{"compound": "perovskite SrZrO3 with 1 Sc for Zr and 1 F for O in 8 formula units", "system": "lowest arrangement found, stress-free, space group P1, pseudocubic axes a ≤ b ≤ c", "method": "DFT-PBEsol", "remark": "not checked against measurements; includes local shifts around the defects", "mean polar displacement of Zr along a [Å]": 0.002, "mean polar displacement of Zr along b [Å]": 0.022, "mean polar displacement of Zr along c [Å]": 0.005}